Calculated properties

## cubic Laves phase Ir2Yb, neutral Ir vacancy defect, 24 atoms per supercell
r²SCAN results
average DOS within approximately ±0.4 eV of the Fermi level: 0.801 states/eV per atom